- Mg/W co-doped zinc-blende GaN (25% Mg and 8.33% W, as fractions of cation sites), fully relaxed Ga32Mg12W4N48 supercell, one special quasi-random structure: DFT-r2SCAN (remark: not checked against measurements) unit-cell parameter a 4.577 Å
- a-InGaO (In:Ga = 3:1), O atom (bonded to 3 In and 1 Ga at 1.93 to 2.17 Å), quenched structure 5, no defects: LAK on r2SCAN geometries (remark: such values missed their lab check; a learned potential made the glass) ¹⁷O QCC (C_Q) -1.55 MHz
- adsorbate-free W(110), N atom (bonded to 2 C and Ti, and to W of the surface; one of 3 alike) of intact adsorbed Ti(NMe2)4, adsorption density 0.88 nm⁻²: PBEsol ΔSCF on r2SCAN+rVV10 geometries (remark: its lab check passed, but had no case like this; at best metastable, as a reacted form is lower) N 1s core-level binding energy (CLBE, Fermi-level reference, aligned to one measured peak) 398.81 eV
- β-Si3N4(10-10) with 4.5 NH2 and 4.5 NH per nm², band of the wag of NH2 bonded to Si (mixed with the motion of the slab's own bonds; 6 modes per cell) at the reacting site before the step N-H* + HfCl4 → N-HfCl3* + HCl, 1.3 nm² cell: DFT-PBEsol (remark: not checked against measurements; less sure, as it couples to atoms that were held) per-cell infrared absorption intensity for light polarized normal to the surface 190 km/mol
- NO adsorbed on Ru(0001) precovered with 0.6 cymene per nm², 1.59 nm² cell, cymene: p-cymene: optB88-vdW//rev-vdW-DF2 (remark: the same calculation in rev-vdW-DF2 missed its lab check on clean surfaces; the clean surface's cell may differ in width) change in adsorbate binding energy from the clean surface (positive = weakened, negative = strengthened) -0.13 eV
- Si(100)-(2×1) with F-saturated dimers (1 F on each dimer Si), one impact of a neutral 50 eV Ar atom, angle of incidence 55° (normal = 0°), 1.84 Å from F 1.5 Å above the top and 1.23 Å from F 1.5 Å above the top, 0 K, depth below the topmost host atom, negative for positions above it: r2SCAN molecular dynamics (remark: one trajectory, not a mean) potential energy change at 0.8 fs -0.02 eV, potential energy change at 5 fs 0.00 eV, potential energy change at 9.2 fs 0.11 eV, potential energy change at 13.4 fs 0.56 eV, potential energy change at 17.6 fs 1.66 eV, potential energy change at 21.9 fs 2.05 eV
- aqueous [Mn(C2H5O7P2)(OH)(H2O)3]⁻, octahedral, quintet, ligand bound by 2 phosphoryl O, protonated at alcohol O and phosphoryl O; ligand, in any protonation state: 1-hydroxyethane-1,1-diphosphonate: ωB97M-V/SMD//B3LYP-D4 with no outer waters lowest Wiberg bond order from manganese to the ligand's P-bound O 0.35, max. Wiberg bond order Mn···O (ligand phosphoryl) 0.43, Mn–OH Wiberg bond index 0.65, smallest WBI between Mn and a coordinated water molecule 0.16, highest WBI among the Mn–H2O bonds 0.22
- SiF(CH3)3* → Si(CH3)3* + F* on Pt(111): harmonic transition-state theory on rev-vdW-DF2 (remark: this method missed its lab check on barriers) log10 k_f(200 °C) in s⁻¹ -2.7, log10 k_f(300 °C) in s⁻¹ -0.1, log10 k_f(400 °C) in s⁻¹ 1.7, log10 of the reverse rate constant in s⁻¹ at 300 °C, per site at unit coverages 9.8, common logarithm of the reaction probability per molecule striking the surface from the gas at 300 °C -11.5
- cubic ordered Mg0.25Zn0.75Se in P-43m, substitutional sodium on the magnesium site, ordered alloy: DFT-HSE06 d_NN(Na–Se) at q = +1 2.72 Å, off-center distance of the Na dopant, charge state +1 0.57 Å, d_NN(Na–Se) at q = 0 2.68 Å, off-center distance of the Na dopant, charge state 0 0.19 Å, d_NN(Na–Se) at q = -1 2.67 Å, off-center distance of the Na dopant, charge state -1 0.01 Å
- amorphous Ga2O3, Ga atom (neighbours O at 1.82, 1.83, 1.85 and 1.85 Å; nearest metal Ga at 2.96 Å; 2.15 Å from the defect) at an O vacancy with one H 3.4 Å away (charge 0; as H on metal; the missing O was bonded to 3 Ga; the metals nearest to the vacant site are Ga at 2.2 Å, Ga at 2.4 Å, Ga at 2.6 Å, Ga at 3.1 Å and Ga at 3.3 Å): HSE06 on r2SCAN geometries (remark: a learned potential made the glass; this form is never the stable one in HSE06) s-channel spin population in the atom's projector augmented-wave sphere -0.001 electrons, α minus β p-electron population in the atom's PAW sphere -0.001 electrons, d-orbital spin population in the atom's PAW sphere 0.000 electrons
- surface reaction CO(ads) → C(ads) + O(ads) on Co/Si-terminated CoSi(100) with 3.4 CO per nm² coadsorbed, simulation cell of 1.17 nm² in the surface plane: rev-vdW-DF2 (remark: not checked against measurements; the surface itself rearranges) ΔE of reaction with adsorbates at infinite separation 1.41 eV
- a-InZnO (In:Zn = 1:2), H atom (neighbours Zn at 1.66 Å (which has 3 O), Zn at 1.72 Å (5 O); nearest O at 2.39 and 2.65 Å) at interstitial H (charge -1; as H on metal; nearest metals Zn at 1.7 Å, Zn at 1.7 Å, Zn at 2.6 Å, Zn at 2.7 Å and Zn at 2.9 Å): HSE06 on r2SCAN geometries (remark: such values missed their lab check, which had only other elements; a learned potential made the glass; usually not the lowest form at this charge; includes a lasting rearrangement of the glass) ²H quadrupolar coupling constant (C_Q) -0.041 MHz, asymmetry η_Q of the quadrupole coupling tensor 0.84
- SiH3N(CH3)2* → N(CH3)2* + SiH3* on the Ni/Si-terminated NiSi(111) surface with 0.6 iPr-dad nm⁻² preadsorbed, 1.54 nm² cell, iPr-dad: 1,4-diisopropyl-1,4-diazabutadiene: harmonic transition-state theory on r2SCAN+rVV10//rev-vdW-DF2 (remark: the same calculation in rev-vdW-DF2 missed its lab check on clean surfaces' barriers; may be too fast, as any rise to the separated fragments isn't counted) log10(reaction probability per collision from the gas) at 300 °C, site blocking by the layer ignored 0.0
- low-density amorphous InGaZnO4 (5.24 g/cm³), O atom (neighbours Zn at 1.90 Å (which has 4 O), Zn at 2.02 Å (4 O), In at 2.21 Å (5 O), In at 2.56 Å (6 O)), defect-free, quenched sample 7, rearranged to a lower-energy structure, broadened by 1 eV, energy axis aligned to the experimental ZnO peak: LAK with a full core hole on r2SCAN geometries (remark: not checked against measurements; a learned potential made the glass) O K-edge XANES peak height (absolute cross section, peak 1 of 2) 1.02 Mb, O K-edge XAS peak cross-section (peak 2 of 2) 0.74 Mb
- a-Al2O3 with 7.2 F/nm², ligand transfer F* + HCOOH → HCOO* + HF, which hands HCOO to a top Al atom (originally bonded to 2 O and 2 F), lateral cell area of 1.11 nm²: HSE06-D3(BJ)//r2SCAN+rVV10 (remark: not checked against measurements; one patch of a glass that a learned potential made; the ligand ends on another atom; the surface is metastable, as it has a lower form) energy change from the most tightly bound state found to the separated products 1.25 eV
- adsorbate-free GaN(10-10), band of the antisymmetric C-H stretch of CH3 bonded to Si (the 2nd highest in wavenumber of 3 such; 2 modes per cell) at the reacting site after the step SiMe3(NMe2) → SiMe3* + NMe2*, lateral cell size 1.0 nm²: DFT-PBEsol (remark: the product may have lower forms) mean length of the bonds involved in the stretch 1.105 Å